Computed values

formula  space group  method  mean electron mass [m_e]
Li2TcI6  R-3, #148  r²SCAN+rVV10  3.10
Ca2TaWO6  R3, #146  r²SCAN+U  1.80
C10H12N2O4S  P-1, #2  r²SCAN+rVV10  2.70
Mg2ZnAs2  P3m1  DFT (r2SCAN)  0.23
Y2CuGe4O12  P-1, #2  DFT (r2SCAN)  8.30
Pu(NO2)3  R3m, #160  DFT (r2SCAN)  15.00
CuSbS2  P-1, #2  r²SCAN+rVV10  0.36
Sr2NdCu2NbO8  I4/mcm, #140  DFT (r2SCAN)  1.00
double perovskite Sr2NdTaO6  -  DFT (r2SCAN)  0.82
Sr3CaS4  Cmmm, #65  r²SCAN+rVV10  0.44
HgP2H4  Cc, #9  DFT (r2SCAN)  0.63
Lu(TeO3)F  P2_1/m, #11  DFT (r2SCAN)  1.50